Simulation summary

| Crystal | Space group | Case | Theory | Remark | Result |
|---|---|---|---|---|---|
| ceria | - | (111)-cut slab, about 9 Å thick, with Se for the outermost O | MS0 | - | electron affinity 6.41 eV |
| Sc3 Y2(110) slab | I4/mmm | 9.5 Å film | hybrid DFT (HSE06) | - | density of states within about 0.2 eV of the Fermi level 1.557 states/eV per atom |
| V4ZnGeC2 | P-6m2 | S substituting for C, 1 in 8 | DFT (LDA) | doubtful: it includes the strain energy of another functional's geometry | substitution energy 0.69 eV |
| As1 La2 Te1 | P4/mmm | - | DFT-PBEsol | - | volume 30.6 Å³/atom |
| scheelite-type RbO4I(001) slab | - | 9.7 Å film | SCAN | doubtful: it includes the strain energy of another functional's geometry | surface energy 0.19 J/m2 |
| C14 Laves phase TaCo2 | - | - | DFT-PBEsol | doubtful: the cells may be in different spin or electronic states, so their differences needn't come from the stated change | spin polarisation near the Fermi level -11.36 % |
| Al1 Cr1 Fe1 W1 | F-43m | Ge on the Al site (Ge_Al), 1 in 8 | DFT (r2SCAN) | doubtful: the run may have ended in a false, metastable or unconverged electronic or spin state | net spin moment of the cell 33.88 μB |
| scheelite-type lutetium orthovanadate | I4_1/a | - | r²SCAN+rVV10 | - | formation energy -3.29 eV/atom |
| Ni6 Rh1 W1 | I4/mmm | - | DFT (LDA) | doubtful: it includes the strain energy of another functional's geometry | formation energy -0.04 eV/atom |
| Bi1 Li2 Na1 O4 | Fmmm | - | DD-r²SCANH | - | calculated band gap 2.93 eV |
| La4 S1 Te3 | R-3m | - | r²SCAN+rVV10 | doubtful: it includes the strain energy of another functional's geometry | formation energy -2.00 eV/atom |
| gadolinium niobate(010) slab | P2/c | 10.9 Å film | DFT (r2SCAN) | - | ionization potential 7.24 eV |
| Rh4CoNi5 | C2/m | (100) surface, 12.8 Å film | HSEsol | doubtful: it includes the strain energy of another functional's geometry | surface energy 2.10 J/m2 |
| AlSb | F-43m | As substituting for Al, 1 in 27 | DFT (r2SCAN) | - | lattice constant a 6.188 Å; mean distance from the doped site to its 4 nearest neighbours 2.790 Å; change in volume per atom 0.506 % |
| Pt7Cu | Fm-3m | In substituting for Cu, 1 in 4 | BEEF-vdW | doubtful | substitution energy -1.04 eV |
| Sr2ScIr4Ge3 | P-4m2 | In substituting for Ge (4-fold site), 1 in 12 | hybrid DFT (HSE06) | - | substitution energy -0.47 eV |
| Ca4 Se5 Y1 | I4/m | - | DFT (r2SCAN) | - | density of states within about 0.2 eV of the Fermi level 0.242 states/eV per atom |
| Ti3IrRhIn3 | P-6 | neutral Ti vacancy, 24-atom cell | DFT (LDA) | - | density of states within about 0.4 eV of the Fermi level 0.663 states/eV per atom |
| Co6 Pd1 | R-3m | - | DFT-PBEsol | without LO-TO splitting | highest zone-center phonon 288 cm-1 |
| potassium hexachloromanganate(IV) | Fm-3m | S on the Cl site (S_Cl), 1 in 24 | DFT (r2SCAN) | - | net spin moment of the cell 13 μB; largest spin moment on one atom 3.062 μB |
| C2 Ta1 Zr1 | R-3m | neutral vacancy on the C sublattice (V_C) (next to 6 Ta), 32-atom cell | DFT (r2SCAN) | - | mean outward shift of the defect site's first shell of neighbours 0.056 Å; largest shift of a host atom 0.060 Å |
| Ni5 Pd2 Pt1 | Cmmm | - | PBEsol+DMFT | - | largest lasting moment of a d shell in the paramagnet 0.462 μB; largest instantaneous moment of a d shell 1.054 μB; mass enhancement of the quasiparticles 2.276 |
| Pt1 S6 Sn2 | C2/m | - | HSE12 | - | calculated band gap 2.58 eV |
| PtCoO2 | R-3m | Au substituting for Pt, 1 in 7 | HSE03 | doubtful: the average over energy may be far from the value at the Fermi level itself, and can even change the other way | density of states within about 0.4 eV of the Fermi level 0.091 states/eV per atom |